Calculated properties

At the HSE06 hybrid DFT level, In2SnTeO8 (Cmmm) (at 6 GPa) shows a longest distance from Sn to its first shell of neighbours of 2.127 Å and a change in volume of -3.140 %. At the r2SCAN meta-GGA level, Si6GeCSn4 (C2) ((001) plane strained biaxially by +2.4%) shows a longest distance from Sn to its first shell of neighbours of 2.639 Å and a strain normal to the (001) plane of -2.058 %. According to HSE06 hybrid DFT, Ba2Sn3O8 (C2/m) ((001) plane strained biaxially by -1.5%) has a longest distance from Sn to its first shell of neighbours of 2.178 Å and a strain normal to the (001) plane of 1.520 %. At the r2SCAN meta-GGA level, K2Li2SnTe4 (Fmm2) ((001) plane strained biaxially by +3.6%) shows a longest distance from Sn to its first shell of neighbours of 2.790 Å and a strain normal to the (001) plane of -1.067 %. At the HSE06 hybrid DFT level, SnGe4Si (Imm2) (at 4.5 GPa) shows a longest distance from Sn to its first shell of neighbours of 2.556 Å and a change in volume of -5.542 %. According to HSE06 hybrid DFT, WSnO4 (Pnna) ((100) plane strained biaxially by +1.5%) has a longest distance from Sn to its first shell of neighbours of 2.383 Å and a strain normal to the (100) plane of -0.760 %. According to r2SCAN meta-GGA, HfMoSn2S8 (C2/m) ((010) plane strained biaxially by -0.75%) has a longest distance from Sn to its first shell of neighbours of 2.608 Å and a strain normal to the (010) plane of 0.506 %. According to HSE06 hybrid DFT, SnTaNbO6 (Cm) (remark: doubtful: two programs disagree under PBEsol) has a longest distance from Sn to its first shell of neighbours of 3.014 Å.